Calculated properties

Crystal & Space group & Theory & Remark & Product ρλ of resistivity and mean free path (constant mean free path, along a) [×10⁻¹⁶ Ω m²] & Product ρλ of resistivity and mean free path (constant mean free path, along c) [×10⁻¹⁶ Ω m²] & Product ρλ of resistivity and mean free path (constant mean free path, averaged over directions) [×10⁻¹⁶ Ω m²] \\
\hline
L10 CuAu & P4/mmm & PBEsol & not checked against measurements; the lattice has imaginary phonons at 295 K in one or more functionals & 8.05 & 8.68 & 8.25 \\